Computed values

formula & system & functional & remark & result \\
\hline
the gas-phase abstraction Ru(CH2CHCHCH2)(PhEt) + CH3 → Ru(cyclo[C(CHCH3)CHCHCHCHCH])(CH2CHCHCH2) + CH4 & PhEt: ethylbenzene & PW6B95-D3(BJ)//ωB97X-D3(BJ) & the same calculation in ωB97M-V missed its lab check on activation energies & enthalpic barrier at 298 K from infinitely separated reactants along the doublet reaction path 27.0 kJ/mol \\
gas-phase reaction AlMe2(OiPr) + H2O → AlMe(OH)(OiPr) + CH4 & - & ωB97M(2)//PBE0-D3(BJ) & not checked against measurements; the reactants first form a complex; the barrier from the reactants' complex may be much higher & single-step enthalpy of the transition state relative to separated reactants at 298 K -0.9 kJ/mol \\
exchange reaction GeCl$_4$(g) + Si$_2$H$_6$(g) → GeHCl$_3$(g) + SiH$_3$SiH$_2$Cl(g) & - & r²SCAN-D4//ωB97X-D3(BJ) & not checked against measurements & enthalpy of activation at 298 K (singlet pathway, from separated reactants) 158.4 kJ/mol \\
gas-phase reaction Si(CH3)3(N(CH3)2) + C6H5OH → Si(CH3)3(OC6H5) + HN(CH3)2 & second reactant: a molecular model of a phenolic hydroxyl; surface modeled: an oxidised carbon mask, or a resist & PW6B95-D3(BJ)//ωB97X-D3(BJ) & not checked against measurements; part of the path wasn't followed, so the barrier may be higher & enthalpy of activation at 298 K (singlet pathway, from separated reactants) 46.8 kJ/mol \\